Task: estimate the RPBE ΔSCF on r2SCAN+rVV10 geometries result for a surface Ni atom (bonded to 6 Al and 3 Ni, and to C of the adsorbate; 0.1 Å below the adsorbate-free surface's top heavy atom; one of 2 alike) beside reacted Cr(CO)6 (split into C5CrO5 (on Al and Ni) and CO (on Ni)) on clean NiAl(110) (surface concentration Γ = 1.08 nm⁻²) (remark: its lab check passed, but had no case like this; other products may be lower).
Answer: Ni 2p3/2 binding energy (referenced to the Fermi level, calibrated to one measured line) 852.93 eV and binding energy offset of the nickel 2p3/2 photoemission peak from the substrate's own peak 0.05 eV

Task: estimate the PBEsol ΔSCF on r2SCAN+rVV10 geometries result for a surface Ni atom (bonded to 4 Si, and to C of the adsorbate; 0.2 Å above the adsorbate-free surface's top heavy atom) beside intact adsorbed Mo(CO)6 on clean NiSi(010) surface (indexed in Pnma with b as the shortest axis) (surface concentration Γ = 0.89 nm⁻²) (remark: its lab check passed, but had no case like this; the thin slab distorts; the surface is metastable, as it has a lower form; its calibration, in a metal, may not carry over; at best metastable, as a reacted form is lower; a bond of the surface opens).
Answer: Ni 2p3/2 binding energy (referenced to the Fermi level, calibrated to one measured line) 853.63 eV